Computed values

HSE06-D3(BJ)//r2SCAN+rVV10 predicts that the etch step (*O)3Si(SH) + HCl(g) → (*O)3SiCl + H2S(g) (HCl replacing SH) on (101)-oriented α-cristobalite SiO2 with 4.9 single surface silanol groups per square nanometer (1.63 nm² slab model) (remark: r2SCAN+rVV10 missed its lab check on barriers; a higher saddle may lie on the way; a lower path may exist; the saddle covers only a later part of the step) has an activation barrier (from the adsorbed state) of 1.27 eV, a transition-state energy (relative to the separated reactants) of 0.90 eV and an overall barrier (largest rise from any state to a later one, desorption included) of 1.27 eV.

RPBE//r2SCAN+rVV10 predicts that the etch step (*Si)3Si• + BCl3(g) → (*Si)3SiCl + BCl2(g) (the dangling bond taking Cl from BCl3) on Si(111) with a monolayer of H (one on each outermost Si atom) (1.15 nm² slab model) (remark: r2SCAN+rVV10 missed its lab check on barriers; a state is metallic, and so sensitive to the k-mesh; semilocal DFT tends to lower or remove radicals' barriers) has an activation barrier (from the adsorbed state) of 0.86 eV and an overall barrier (largest rise from any state to a later one, desorption included) of 1.20 eV.